[AM05] PdSnTe in F-43m, no. 216: frequency of the lowest Γ-point optical mode (negative values denote imaginary frequencies) = 117.6 cm-1
[PET-OMAD-S (machine-learned potential)] Cu2Al3 in P-3m1, no. 164: frequency of the lowest Γ-point optical mode (negative values denote imaginary frequencies) = 127.8 cm-1
[PBEsol] CsYCdBr6 in P312, no. 149: frequency of the lowest Γ-point optical mode (negative values denote imaginary frequencies) = 27.14 cm-1, average electronic part of the relative permittivity = 3.097, zero-frequency electronic refractive index (directional average) = 1.760, refractive index difference n_e − n_o = -0.139
[PET-OMat-S (machine-learned potential)] rocksaline MgMoN2, biaxial ε_∥ = +2.4%, (11-20) plane: frequency of the lowest Γ-point optical mode (negative values denote imaginary frequencies) = 103.4 cm-1, average lattice thermal conductivity at 300 K = 36.31 W/mK, κ_lat ⊥ c at 300 K = 46.67 W/mK, κ_L along the c axis at 300 K = 15.58 W/mK, Tr(κ_L)/3 at 300 K with zero isotopic mass variance = 42.07 W/mK
[HSE06] MoRh2Cu in I4/mmm, no. 139: frequency of the lowest Γ-point optical mode (negative values denote imaginary frequencies) = 154.0 cm-1
[r2SCAN+D3(BJ)] Pb2TiS3Se3 in P3m1, no. 156, in the unit cell of Sn2TiS3Se3: frequency of the lowest Γ-point optical mode (negative values denote imaginary frequencies) = 16.75 cm-1
[PBEsol] Sn4PbTe5 in I4: frequency of the lowest Γ-point optical mode (negative values denote imaginary frequencies) = 32.25 cm-1
[PET-OMat-S+D3(BJ) (machine-learned potential)] In2Al2N3P in Cm, +0.5% uniaxial strain along [001]: frequency of the lowest Γ-point optical mode (negative values denote imaginary frequencies) = 83.91 cm-1
[vdW-DF2] Sr2TeI2 in P-3m1: frequency of the lowest Γ-point optical mode (negative values denote imaginary frequencies) = 41.32 cm-1
[r2SCAN] Ba2LaNbO6 in C2/m, no. 12, -1% axial strain in the [100] direction: frequency of the lowest Γ-point optical mode (negative values denote imaginary frequencies) = 64.60 cm-1
[r2SCAN] NbAu4 in I4/m, no. 87, -1.6% axial strain in the [001] direction: frequency of the lowest Γ-point optical mode (negative values denote imaginary frequencies) = 75.42 cm-1
[r2SCAN] Au2Ge2BiSb in Pm, +1% uniaxial strain along [001], other dimensions held: frequency of the lowest Γ-point optical mode (negative values denote imaginary frequencies) = 36.96 cm-1
[PET-OMAD-S (machine-learned potential)] Y2PtAg in Amm2, no. 38: frequency of the lowest Γ-point optical mode (negative values denote imaginary frequencies) = 85.38 cm-1
[PET-OMAD-S (machine-learned potential)] CdZn7S6Se2 in P3m1, no. 156: frequency of the lowest Γ-point optical mode (negative values denote imaginary frequencies) = 27.48 cm-1, average lattice thermal conductivity at 300 K = 10.85 W/mK, κ_lat ⊥ c at 300 K = 11.86 W/mK, κ_L along the c axis at 300 K = 8.815 W/mK, Tr(κ_L)/3 at 300 K with zero isotopic mass variance = 11.37 W/mK
[PBEsol] In4Al2AsSb5 in P3m1, no. 156, +2% biaxial strain in (0001), no Poisson relaxation: frequency of the lowest Γ-point optical mode (negative values denote imaginary frequencies) = 24.51 cm-1
[PET-OMat-S (machine-learned potential)] Y2Ir2Cd in Immm: frequency of the lowest Γ-point optical mode (negative values denote imaginary frequencies) = 81.28 cm-1
[r2SCAN] La6Al2O in Fm-3m, no. 225, ε = +1.5% along [110], all other strain components zero: frequency of the lowest Γ-point optical mode (negative values denote imaginary frequencies) = 12.44 cm-1
[PET-MAD-S 1.6 (machine-learned potential)] Zn2GeSiN4 in I-4, no. 82: frequency of the lowest Γ-point optical mode (negative values denote imaginary frequencies) = 181.4 cm-1
[MACE-MPA-0 (machine-learned potential)] B3NP2 in Imm2, no. 44: frequency of the lowest Γ-point optical mode (negative values denote imaginary frequencies) = 254.5 cm-1
[PBEsol] WP2 in Cmc21, +2% biaxial strain in the (001) plane, other dimensions held: frequency of the lowest Γ-point optical mode (negative values denote imaginary frequencies) = 153.7 cm-1
[PBEsol] Na2GeTeO6 in R-3: frequency of the lowest Γ-point optical mode (negative values denote imaginary frequencies) = 91.79 cm-1
[PBEsol] Mo2CoP in Amm2, no. 38: frequency of the lowest Γ-point optical mode (negative values denote imaginary frequencies) = 129.7 cm-1, electron-phonon coupling constant λ = 0.234, electron mean free path at 300 K = 7.671 nm
[PBEsol] Na2ZnSiSe4 in I-4: frequency of the lowest Γ-point optical mode (negative values denote imaginary frequencies) = 46.63 cm-1, average electronic part of the relative permittivity = 5.413, zero-frequency electronic refractive index (directional average) = 2.327, refractive index difference n_e − n_o = -0.017
[HSEsol] NbIrCo2 in P4/mmm, no. 123, biaxial ε_∥ = +1.6%, (110) plane: frequency of the lowest Γ-point optical mode (negative values denote imaginary frequencies) = 150.2 cm-1